Simulation summary

| crystal | space group | system | theory | energy relative to the Cm ordering with 61% unlike pairs [meV/atom] |
|---|---|---|---|---|
| Ge2 Si1 Sn1 | Cm | ordered, space group Cm, 44% unlike pairs | MACE-MPA-0 (machine-learned potential) | 8.988 |